{"formula": "CaPt3O4", "sg": "Pm-3n", "xc": "PBE+rVV10L", "average DOS within approximately ±0.4 eV of the Fermi level [states/eV per atom]": 0.213}
{"formula": "Ir9Ag2Cu", "sg": "Pm", "xc": "r²SCAN", "average DOS within approximately ±0.4 eV of the Fermi level [states/eV per atom]": 0.947}
{"formula": "HfZrMo4", "sg": "F-43m", "case": "titanium on the hafnium site (Ti_Hf), substitution level 1/4", "xc": "GGA-PBE", "average DOS within approximately ±0.4 eV of the Fermi level [states/eV per atom]": 0.643}
{"formula": "YC6", "sg": "P63/mmc", "xc": "r²SCAN", "average DOS within approximately ±0.4 eV of the Fermi level [states/eV per atom]": 0.206}
{"formula": "TaNb2N3", "sg": "P-62m", "xc": "SCAN", "average DOS within approximately ±0.4 eV of the Fermi level [states/eV per atom]": 0.083}
{"formula": "rock-salt titanium nitride", "xc": "r²SCAN", "remark": "doubtful: the k-mesh, or the interpolation on it, may be too coarse", "average DOS within approximately ±0.4 eV of the Fermi level [states/eV per atom]": 0.405}
{"formula": "W2CuAl5", "sg": "P4/mmm", "xc": "rev-vdW-DF2", "average DOS within approximately ±0.4 eV of the Fermi level [states/eV per atom]": 0.160}
{"formula": "Ti4HgPbC2", "sg": "P-6m2", "case": "gallium on the lead site (Ga_Pb), substitution level 1/4", "xc": "r²SCAN", "average DOS within approximately ±0.4 eV of the Fermi level [states/eV per atom]": 0.440}